Calculated properties

With PBEsol+D3(BJ), we obtain for the (0001) face of In in P6₃/mmc, no. 194 (d_slab = 5.5 Å) an E_vac − E_F of 4.15 eV. When In (phase not stated) is measured, the work function is 4.12 eV (polycrystal or average over low-index faces).
With DFT-PBEsol, we obtain for Ga₂PSb in P3m1, no. 156 a cell volume per atom of 24.1 Å^3/atom.
Calculations on the (100) surface of SrHfO3 in Pnma (5.8 Å film) with DFT (LDA) (remark: doubtful: it includes the strain energy of another functional's geometry) yield a surface energy per unit area of 1.49 J/m2.
Calculations on Y2AsPO8 in I-4m2 with DFT-PBEsol yield a cell volume per atom of 12.5 Å^3/atom.
With PBE+D3(BJ), we obtain for the (010) face of α′-Ga₂S₃ in Cc, no. 9 (d_slab = 9.8 Å) an E_vac − E_CBM of 4.21 eV.
With optB88-vdW, we obtain for a neutral Sn self-interstitial in SnSi₃Ge₄ in Amm2, no. 38 (supercell size: 32 atoms) a theoretical ε(lowest unoccupied) − ε(highest occupied) of 0.000 eV.
Calculations on ZnCd₄HgS₆ in Pm, no. 6 with rev-vdW-DF2 yield a cell volume per atom of 25.0 Å^3/atom.
With r2SCANh, we obtain for the (100) face of Pb₃STe₂ in I4/mmm, no. 139 (d_slab = 8.9 Å) a theoretical band-gap energy of 1.29 eV.
With PBE+D3(BJ), we obtain for MgCdCl₄ in C2/m, no. 12 an ε_s of 6.3.
With DFT-PBE, we obtain for the (11-20) face of CdHgS₂ in R3m, no. 160 (d_slab = 10.5 Å) an E_vac − E_CBM of 4.80 eV.
With DFT-PBE, we obtain for the (11-20) face of CdZnTe₂ in P3m1, no. 156 (d_slab = 4.5 Å) an E_vac − E_CBM of 3.23 eV.
With DFT-PBEsol, we obtain for a neutral B vacancy in SrAl2B2O7 in R32 (36-atom cell, from the pure elements) a defect formation enthalpy ΔH_f of 11.21 eV.